Calculated properties

| crystal | symmetry | theory | result |
|---|---|---|---|
| La4MgCaSe5S | Pm, monoclinic | MS-PBEl | DOS within ~0.4 eV of EF 0.369 states/eV per atom; formation energy referenced to the P2/m phases of CaMgLa4S6 and CaMgLa4Se6 14.00 meV/atom |
| Zn5Au2Ir | C2/m, monoclinic | HSE06 hybrid DFT | DOS within ~0.4 eV of EF 0.233 states/eV per atom |